DFT results

Formula, Method, Calculated density [g cm⁻³], Energy above the lowest-energy combination of other phases [meV atom⁻¹]
melilite-type Dy2Be2GeO7, r²SCAN, 6.71, -17